Calculated properties

optB88-vdW//rev-vdW-DF2 gives the reaction Co(iPr-amd)2(g) + 12 HCOOH(g) → Co(s) + 4 HCN(g) + 24 CO(g) + 27 H2(g) (iPr-amd: N,N'-diisopropylacetamidinate) (remark: this method missed its lab check, putting depositions too far uphill) an electronic contribution to the reaction energy of 37.79 eV, a free energy change of the reaction at 200 °C, 1 bar of each gas of 2.85 eV, a free energy change of the reaction at 300 °C, 1 bar of each gas of -2.96 eV and a free energy change of the reaction at 400 °C, 1 bar of each gas of -8.80 eV.
DD-PBE0 on HSE06 geometries gives N on O's site next to Sr on La's site in hexagonal La2O3 in P-3m1 (charge +3, spin 1/2, on the O site with 4 La at a mean 2.39 Å, about C1 symmetry) a sum of La atomic spin populations of 0.02 electrons, a sum of N atomic spin populations of 0.58 electrons, a sum of O atomic spin populations of 0.40 electrons and a sum of Sr atomic spin populations of 0.00 electrons.
hybrid DFT (HSE06) predicts that C_i close to the Si(001)–Si$_4$O$_5$N$_2$ boundary (0.7 Å into the Si from interface 2, bonded to 1 H + 3 Si at charge +2, bonded to 3 Si at charge -2) (remark: one site in one model; the defect moves or rebonds away from this site; this method missed its lab check) has an effective correlation energy U_eff at charge state +1 of 0.14 eV.
r2SCAN-D4/SMD//B3LYP-D4 predicts that the H$_3$PO$_4$-assisted SiF$_3$-NHSi(NH$_2$)$_3$ + H2O reaction (aqueous Si–N cleavage, silicon nitride cluster model) (with 3 extra explicit water molecules and 1 M etchant, via an associative route) (remark: this method missed its lab check; ωB97M-V's Si-N barriers are far below those from measured etch rates) has a Gibbs free energy barrier at 25 °C (largest rise from the reactants or any preceding minimum) of 16.9 kJ/mol and a log10 k (Eyring, per bond, k in s⁻¹, 25 °C, 1 M etchant) of 9.8.